{"formula": "F-covered Ge(001)-2×1", "case": "reaction H2(g) + F* → H* + HF(g) (exchange with a surface group; the two bonds swap partners) at a surface Ge atom, 2.56 nm² cell", "xc": "r²SCAN+rVV10", "H-Ge bond length of the newly formed bond in the product [angstrom]": 1.53}